| Crystal | Space group | Case | Method | Remark | Formation energy from the elements [eV/atom] |
|---|---|---|---|---|---|
| Y2ScInN4 | R3m | - | GGA-PBE | doubtful: it includes the strain energy of another functional's geometry | -1.46 |
| Hg6SeTe5 | P2/m | - | r²SCAN | - | -0.07 |
| Sr4Bi2PN | Amm2 | - | r2SCAN+SOC | doubtful: it includes the strain energy of another functional's geometry | -0.84 |
| GeSc2Se2Te2 | I-4m2 | - | SCAN | doubtful: it includes the strain energy of another functional's geometry | -1.08 |
| Mg5S3SeTe | Imm2 | - | LDA | - | -1.23 |
| BaBF4I | F-43m | - | GGA-PBE | - | -2.84 |
| CrGaS2Br2 | Pmm2 | - | LDA | doubtful: it includes the strain energy of another functional's geometry | -0.92 |
| NbW2C3 | P3m1 | P3m1 chemical order, 17% hetero-pairs | PW91 | - | 0.28 |